Ta2ScBa3O9 [P-3m1], Vac_Ta (q = 0), 30-atom cell, from the pure elements; GGA-PBEsol; formation enthalpy: 11.89 eV
GaIn2Mg3Ca3(10-10) surface [P-62m], 13.7 Å film; r²SCAN; ⟨d_NN⟩: 3.009 angstrom; film thickness (nucleus to nucleus): 12.32 angstrom; closest atom–atom distance: 2.810 angstrom
Pt4HfSe10 [P-3m1]; LDA; density of states within about 0.4 eV of the Fermi energy: 0.239 states/eV per atom
Zn8Ag2Ir(010) surface [Immm], 10.1 Å film; OFR2; calculated bandgap energy: 0.00 eV
Bi3O4Br [P4/mmm], Cd_Bi (8-fold site), 1 in 12; GGA-PBEsol; calculated width of the largest electronic gap close to E_F: 0.743 eV; calculated E_gap (HOMO-LUMO): 0.000 eV
AlCuPtMn(110) surface [F-43m], 6.4 Å film; vdW-DF-cx; net magnetization: 1.01 μB per atom
Au3Sr(11-20) surface [R-3m], 11.7 Å film; HSE; electron work function: 3.94 eV
La9ScSn2 [P4/mmm], neutral La interstitial, 24-atom cell, from the pure elements; GGA-PBEsol; formation enthalpy: 1.65 eV
Na2KCsSe2 [P4mm]; HSE; calculated bandgap energy: 2.83 eV
La2Sc2N2O3 [Cm]; r²SCAN; electron effective mass: 1.06 m_0
antimony monophosphide [R3m], two-dimensional (2D) nanosheet, 1 layer; PBEsol+D3(BJ) (remark: doubtful); IP: 5.08 eV
Cu3Sn [P63/mmc], Ru substituting for Cu, 1 in 18; r²SCAN (remark: doubtful); ΔE_sub: 0.38 eV
Mg2Ni3Si [R-3m], neutral Si-on-Ni antisite, 24-atom cell, from the pure elements; r²SCAN; formation enthalpy: 0.46 eV
NaGeSbO5 [C2/c], Al_Ge, 1 in 6; HSE (remark: doubtful: it includes the strain energy of another functional's geometry); ΔE_sub: -0.29 eV
dipalladium silicide(100) surface [P4/nmm], 9.3 Å film; r²SCAN; ⟨d_NN⟩: 2.356 angstrom; film thickness (nucleus to nucleus): 7.756 angstrom; closest atom–atom distance: 2.315 angstrom
LaPTe, thin film exposing the (010) face, about 8 Å thick (on the ordered crystal's own axes), with Se for the outermost Te; optB88-vdW (remark: doubtful: the gap is so narrow that the bands may be crossed or inverted); calculated E_g^dir: 0.204 eV
InAl4As3Sb2 [C2], (100) surface, 14.1 Å film; MVS; EA: 4.54 eV
hexalithium uranate [R-3m]; HSE; calculated width of the largest electronic gap close to E_F: 4.146 eV; calculated E_gap (HOMO-LUMO): 4.146 eV
Hf3Ru2Ir [P4/mmm], neutral Hf vacancy (next to 8 Ru), 24-atom cell; HSEsol; density of states within about 0.4 eV of the Fermi energy: 0.209 states/eV per atom
SnZnAgNaS4 [I-4]; MS-PBEl; calculated bandgap energy: 1.22 eV
NiMnSTe [R3m], two-dimensional (2D) nanosheet, 1 layer; rVV10; density of states within about 0.2 eV of the Fermi energy: 0.557 states/eV per atom; spin polarisation in the vicinity of the Fermi level: 55.35 %; maximum local spin moment: 3.506 μB
ramsdellite TiO2 [Pnma], Lu substituting for Ti, 1 in 8; GAM; ΔE_sub: 1.43 eV
Ni2FeMn [R3m]; GGA-PBEsol (remark: doubtful); V/N: 10.3 Å³ per atom
Fe3ZrGe2 [P63/mmc], Ru_Fe (14-fold site), 1 in 18; r²SCAN; ΔE_sub: 0.45 eV